{"formula": "C18H22CuN4O8S2", "sg": "P-1", "xc": "r2SCAN+rVV10", "nearest-neighbour N–H distance [Å]": 1.02, "nearest-neighbour H–C distance [Å]": 1.08, "nearest-neighbour C–O distance [Å]": 1.22, "shortest C–C distance [Å]": 1.38, "nearest-neighbour O–S distance [Å]": 1.46, "nearest-neighbour N–Cu distance [Å]": 1.99}
{"formula": "K2LiPuBr6", "sg": "P21/c", "xc": "r2SCAN+U", "nearest-neighbour Li–Br distance [Å]": 2.75, "nearest-neighbour Pu–Br distance [Å]": 2.87, "nearest-neighbour K–Br distance [Å]": 3.31}
{"formula": "Ti12Ga3Sb", "sg": "Pmmm", "xc": "DFT-r2SCAN", "shortest Ti–Ti distance [Å]": 2.47, "nearest-neighbour Ti–Ga distance [Å]": 2.80, "nearest-neighbour Ti–Sb distance [Å]": 2.88}
{"formula": "TiV2Si2", "sg": "P4/mbm", "xc": "DFT-r2SCAN", "shortest Si–Si distance [Å]": 2.35, "nearest-neighbour V–Si distance [Å]": 2.45, "nearest-neighbour Ti–Si distance [Å]": 2.55}
{"formula": "Y8Sb3Te4", "sg": "C2/m", "xc": "r2SCAN+rVV10", "nearest-neighbour Y–Sb distance [Å]": 3.00, "nearest-neighbour Y–Te distance [Å]": 3.04}
{"formula": "Hf8C3N2", "sg": "C2/m", "xc": "DFT-r2SCAN", "nearest-neighbour Hf–N distance [Å]": 2.23, "nearest-neighbour Hf–C distance [Å]": 2.24}
{"formula": "CeAc2CuS5", "sg": "Cmc21", "xc": "DFT-r2SCAN", "nearest-neighbour Cu–S distance [Å]": 2.30, "nearest-neighbour Ce–S distance [Å]": 2.77, "nearest-neighbour Ac–S distance [Å]": 3.02}
{"formula": "Rb2YbBr4", "sg": "I4/mmm", "xc": "r2SCAN+rVV10", "nearest-neighbour Yb–Br distance [Å]": 2.79, "nearest-neighbour Rb–Br distance [Å]": 3.33}
{"formula": "NiPd3Ga", "sg": "C2/m", "xc": "DFT-r2SCAN", "shortest Ni–Ni distance [Å]": 2.42, "nearest-neighbour Pd–Ga distance [Å]": 2.54}
{"formula": "Ni2MnIrO8", "sg": "Cmmm", "xc": "r2SCAN+U", "nearest-neighbour Mn–O distance [Å]": 1.83, "nearest-neighbour Ir–O distance [Å]": 1.84, "nearest-neighbour Ni–O distance [Å]": 1.94}
{"formula": "La2ZnSnO6", "sg": "R-3", "xc": "DFT-r2SCAN", "nearest-neighbour Sn–O distance [Å]": 2.05, "nearest-neighbour Zn–O distance [Å]": 2.09, "nearest-neighbour La–O distance [Å]": 2.38}
{"formula": "C12H20CoN6O8S2", "sg": "C2/m", "xc": "r2SCAN+rVV10", "nearest-neighbour O–H distance [Å]": 0.98, "nearest-neighbour C–H distance [Å]": 1.08, "nearest-neighbour C–N distance [Å]": 1.18, "nearest-neighbour O–N distance [Å]": 1.29, "nearest-neighbour C–S distance [Å]": 1.63, "nearest-neighbour Co–N distance [Å]": 2.05}
{"formula": "Sc4Ag3Au2", "sg": "P-3m1", "xc": "DFT-r2SCAN", "shortest Ag–Ag distance [Å]": 2.74, "nearest-neighbour Sc–Au distance [Å]": 2.77, "nearest-neighbour Sc–Ag distance [Å]": 2.95}
{"formula": "ScHfZn", "sg": "I4mm", "xc": "DFT-r2SCAN", "nearest-neighbour Hf–Zn distance [Å]": 2.90, "nearest-neighbour Sc–Zn distance [Å]": 2.93}
{"formula": "Sr3Pd2Cu2Ge4", "sg": "Immm", "xc": "DFT-r2SCAN", "nearest-neighbour Cu–Ge distance [Å]": 2.43, "nearest-neighbour Pd–Ge distance [Å]": 2.52, "nearest-neighbour Sr–Ge distance [Å]": 3.24, "nearest-neighbour Sr–Cu distance [Å]": 3.27}
{"formula": "RbTaOI4", "sg": "C2", "xc": "r2SCAN+rVV10", "nearest-neighbour Ta–O distance [Å]": 1.82, "nearest-neighbour Ta–I distance [Å]": 2.77, "nearest-neighbour Rb–I distance [Å]": 3.60}
{"formula": "C11H13CrNO5S", "sg": "P-1", "xc": "r2SCAN+rVV10", "nearest-neighbour Cr–C distance [Å]": 1.81}
{"formula": "ScMg2Ag", "sg": "F-43m", "xc": "DFT-r2SCAN", "shortest Mg–Mg distance [Å]": 2.96, "nearest-neighbour Sc–Ag distance [Å]": 2.96, "nearest-neighbour Sc–Mg distance [Å]": 2.96}
{"formula": "BaPd5As2", "sg": "Immm", "xc": "DFT-r2SCAN", "nearest-neighbour Pd–As distance [Å]": 2.40, "nearest-neighbour Ba–As distance [Å]": 3.35}
{"formula": "Ta2NiGa3", "sg": "P63/mmc", "xc": "DFT-r2SCAN", "nearest-neighbour Ni–Ga distance [Å]": 2.45, "shortest Ta–Ta distance [Å]": 2.86}
{"formula": "LaSn3Se6", "sg": "P21/m", "xc": "r2SCAN+rVV10", "nearest-neighbour Sn–Se distance [Å]": 2.62, "nearest-neighbour La–Se distance [Å]": 3.05}
{"formula": "TlAlThS4", "sg": "P21/m", "xc": "r2SCAN+rVV10", "nearest-neighbour Al–S distance [Å]": 2.21, "nearest-neighbour Th–S distance [Å]": 2.79, "nearest-neighbour Tl–S distance [Å]": 3.12}
{"formula": "Ti6PdSn", "sg": "Pm-3", "xc": "DFT-r2SCAN", "shortest Ti–Ti distance [Å]": 2.48, "nearest-neighbour Ti–Pd distance [Å]": 2.85, "nearest-neighbour Ti–Sn distance [Å]": 2.89}
{"formula": "Sr2Ag3ZnGe4", "sg": "P-4m2", "xc": "DFT-r2SCAN", "nearest-neighbour Ag–Ge distance [Å]": 2.58, "nearest-neighbour Zn–Ge distance [Å]": 2.63, "nearest-neighbour Sr–Ge distance [Å]": 3.35}
{"formula": "Ni6AlAs", "sg": "P4/mmm", "xc": "DFT-r2SCAN", "nearest-neighbour Ni–Al distance [Å]": 2.49, "nearest-neighbour Ni–As distance [Å]": 2.49, "shortest Ni–Ni distance [Å]": 2.49}
{"formula": "ordered Sr0.25Ca0.75Ge0.25Si0.75", "sg": "Pmm2", "xc": "DFT-r2SCAN", "shortest Si–Si distance [Å]": 2.46, "nearest-neighbour Ge–Si distance [Å]": 2.51, "nearest-neighbour Ca–Si distance [Å]": 3.08, "nearest-neighbour Sr–Ge distance [Å]": 3.16}
{"formula": "Ni3(P2O7)2", "sg": "P1", "xc": "r2SCAN+U", "nearest-neighbour P–O distance [Å]": 1.49, "nearest-neighbour Ni–O distance [Å]": 1.89}
{"formula": "RbKHgO2", "sg": "I4mm", "xc": "DFT-r2SCAN", "nearest-neighbour Hg–O distance [Å]": 1.97, "nearest-neighbour K–O distance [Å]": 2.70, "nearest-neighbour Rb–O distance [Å]": 2.72}
{"formula": "C16H20MnN10O4S2", "sg": "P-1", "xc": "r2SCAN+rVV10", "nearest-neighbour C–S distance [Å]": 1.63, "nearest-neighbour Mn–N distance [Å]": 2.15}
{"formula": "Tl4CaMn3F12", "sg": "Im-3m", "xc": "r2SCAN+U", "nearest-neighbour Mn–F distance [Å]": 2.08, "nearest-neighbour Ca–F distance [Å]": 2.21, "nearest-neighbour Tl–F distance [Å]": 3.04}
{"formula": "K3SeBrF6", "sg": "P4/mbm", "xc": "DFT-r2SCAN", "nearest-neighbour Se–F distance [Å]": 1.94, "nearest-neighbour K–F distance [Å]": 2.86, "nearest-neighbour K–Br distance [Å]": 3.06}
{"formula": "FrHg5Cl11", "sg": "C2/m", "xc": "r2SCAN+rVV10", "nearest-neighbour Hg–Cl distance [Å]": 2.32, "nearest-neighbour Fr–Cl distance [Å]": 3.35}